## O dangling bond (backed by one Si) with Cl in place of the O near the interface of SiO2 on Si(001), 4.0 angstroms inside the SiO2 (amorphous) from interface 1
HISS results
remark: one site in one model; shallow levels aren't counted
stable charge across the gap of Si: 0.00 e

## a Si dangling bond (backed by two N and one O) with B in place of the Si near the interface of Si4O5N2 on Si(001), 4.1 Å into the amorphous Si4O5N2 from interface 1
HISS results
remark: one site in one model; shallow levels aren't counted
stable charge across the gap of Si: 0.00 e

## V_O near the HfO2/Si(001) interface, lower Si(001) face, interface 2 with a-HfO2, site 6.6 Å into the HfO2, bonded to 3 Hf
TASK results
remark: one site in one model; shallow levels aren't counted; a lower structure may be missing
stable charge across the gap of Si: 2 e

## near-interface H interstitial in Si3N4/Si(001), 1.3 Å from interface 2 in a-Si3N4, bonded to 1 N for q = +1 and to 1 Si for q = -1
HISS results
remark: one site in one model; shallow levels aren't counted
stable charge across the gap of Si: 1 e

## vacant O site near the interface of the HfO2/SiO2 stack on the (001) face of Si, 0.2 Å into the Si from interface 4, the lower (001) face of Si against SiO2, at a site bonded to 2 Si
TASK results
remark: one site in one model; shallow levels aren't counted
stable charge across the gap of Si: 0.00 e

## Si dangling bond (Si_3≡Si•) with added H near the Al2O3/Si(001) interface, d = 0.6 Å into Si, interface 2: lower Si(001)/Al2O3
HISS results
remark: one site in one model; shallow levels aren't counted; a lower structure may be missing
stable charge across the gap of Si: 0.00 e

## vacant O site near the interface of the Hf0.5Zr0.5O2/SiO2 stack on the (001) face of Si, within the amorphous SiO2 layer adjoining the upper (001) silicon surface, at a distance of 0.1 Å from interface 1, 2 Si in the site's first shell
HISS results
remark: one site in one model; shallow levels aren't counted
stable charge across the gap of Si: 0.00 e